Simulation summary

crystal; system; theory; remark; result
Cp adlayer on aluminum-terminated NiAl(100); 1.49 nm² cell; RPBE//rev-vdW-DF2; not checked against measurements; "average formation energy per adsorbate at a coverage of 0.7 nm⁻², relative to gas-phase CH4 and H2 5.26 eV; average formation energy per adsorbate at a coverage of 1.3 nm⁻², relative to gas-phase CH4 and H2 5.35 eV; average formation energy per adsorbate at a coverage of 2.0 nm⁻², relative to gas-phase CH4 and H2 5.43 eV; average formation energy per adsorbate at a coverage of 2.7 nm⁻², relative to gas-phase CH4 and H2 5.50 eV; average formation energy per adsorbate at a coverage of 3.3 nm⁻², relative to gas-phase CH4 and H2 5.93 eV; average formation energy per adsorbate at a coverage of 4.0 nm⁻², relative to gas-phase CH4 and H2 6.21 eV"
CH3CH(CH2)CH3* on Al/Ru-terminated RuAl(110); 1.01 nm² cell; optB88-vdW//rev-vdW-DF2; "not checked against measurements; a forced packing, past saturation"; "average formation energy per adsorbate at a coverage of 5.9 nm⁻², relative to gas-phase CH4 and H2 2.81 eV; average formation energy per adsorbate at a coverage of 6.9 nm⁻², relative to gas-phase CH4 and H2 3.70 eV; average formation energy per adsorbate at a coverage of 7.9 nm⁻², relative to gas-phase CH4 and H2 4.85 eV"
Al(CH3) overlayer on the Al/Cu-terminated θ-CuAl2(101) surface; 1.41 nm² cell; RPBE//rev-vdW-DF2; "not checked against measurements; at best metastable in rev-vdW-DF2"; mean formation energy per adsorbate at 11.4 per nm², against Al(s), CH4(g) and H2(g) 1.15 eV
HCOO adsorbed on Ir(100); 1.19 nm² cell; RPBE//rev-vdW-DF2; -; "coverage-dependent average formation energy per adsorbate, θ = 8.4 nm⁻², relative to H2O, CH4 and H2 in the gas phase 2.46 eV; coverage-dependent average formation energy per adsorbate, θ = 10.1 nm⁻², relative to H2O, CH4 and H2 in the gas phase 3.09 eV"
adlayer of EtCp on Al-terminated Ni2Al3(10-11); 1.93 nm² cell; r2SCAN+rVV10//rev-vdW-DF2; not checked against measurements; "average formation energy per adsorbate at a coverage of 0.5 nm⁻², relative to gas-phase CH4 and H2 6.18 eV; average formation energy per adsorbate at a coverage of 1.0 nm⁻², relative to gas-phase CH4 and H2 6.26 eV; average formation energy per adsorbate at a coverage of 1.6 nm⁻², relative to gas-phase CH4 and H2 6.36 eV; average formation energy per adsorbate at a coverage of 2.1 nm⁻², relative to gas-phase CH4 and H2 6.42 eV; average formation energy per adsorbate at a coverage of 2.6 nm⁻², relative to gas-phase CH4 and H2 6.56 eV; average formation energy per adsorbate at a coverage of 3.1 nm⁻², relative to gas-phase CH4 and H2 6.77 eV"
Rh(100) with an adlayer of C atoms; 1.16 nm² cell; RPBE//rev-vdW-DF2; -; "average formation energy per adsorbate at a coverage of 0.9 nm⁻², relative to gas-phase CH4 and H2 1.02 eV; average formation energy per adsorbate at a coverage of 3.4 nm⁻², relative to gas-phase CH4 and H2 1.09 eV; average formation energy per adsorbate at a coverage of 5.2 nm⁻², relative to gas-phase CH4 and H2 1.22 eV; average formation energy per adsorbate at a coverage of 6.9 nm⁻², relative to gas-phase CH4 and H2 1.28 eV; average formation energy per adsorbate at a coverage of 8.6 nm⁻², relative to gas-phase CH4 and H2 1.46 eV; average formation energy per adsorbate at a coverage of 10.3 nm⁻², relative to gas-phase CH4 and H2 1.56 eV"